We ran hybrid DFT (HSE06) on Ti substituting for Zr (13-fold site) in Zr3Fe2Si4 in C2/m (1/9 substitution) (remark: doubtful: it includes the strain energy of another functional's geometry) and found that its ΔE_sub is 0.42 eV.
We ran PBEsol+D3 on Se substituting for Te in SnAg2STe2 in Cm (1/12 substitution) (remark: doubtful: it includes the strain energy of another functional's geometry) and found that its ΔE_sub is -0.33 eV.
We ran DFT (r2SCAN) on Fe substituting for Co (site 2 of 3) in NiCo3Si2 in Pmn21 (1/12 substitution) and found that its ΔE_sub is 0.33 eV.
When N substituting for C in Ti2CO in I41/amd (1/8 substitution) is calculated with DFT-PBEsol, the ΔE_sub is -1.60 eV.
When Ge substituting for Ga in perovskite GaYO3 in Pnma (1/8 substitution) is calculated with hybrid DFT (HSE06) (remark: doubtful: it includes the strain energy of another functional's geometry), the ΔE_sub is 3.39 eV.
When Pb substituting for Ga (site 4 of 7) in Ga7N3P4 in Cm (1/21 substitution) is calculated with PET-OMat-S (machine-learned potential), the ΔE_sub is 2.63 eV.
When Sn substituting for As in Cu3AsS2Se2 in Fmm2 (1/4 substitution) is calculated with hybrid DFT (HSE06) (remark: doubtful: it includes the strain energy of another functional's geometry), the ΔE_sub is -0.79 eV.
We ran optB88-vdW on S substituting for Te in SrPdTe in P63/mmc (1 in 18) (remark: doubtful: it includes the strain energy of another functional's geometry) and found that its ΔE_sub is -0.51 eV.